{"compound": "Li2MgGa4", "space_group": "P6_3/mmc", "method": "DFT-r2SCAN", "ratio of the second-largest to the largest principal plasma energy": 1, "total solar absorptance of a smooth, flat surface [%]": 39, "visible light transmission (VLT) at 10 nm film thickness [%]": 7, "−ε1/ε2 at 300 nm": 1.43, "R at 300 nm [%]": 75, "reflectance difference between polarizations at 300 nm [points]": 5}
{"compound": "HoAl3", "space_group": "R-3m", "method": "DFT-r2SCAN", "ratio of the second-largest to the largest principal plasma energy": 0.93, "total solar absorptance of a smooth, flat surface [%]": 38, "visible light transmission (VLT) at 10 nm film thickness [%]": 15, "−ε1/ε2 at 532 nm": 0.12, "R at 532 nm [%]": 60, "reflectance difference between polarizations at 532 nm [points]": 4}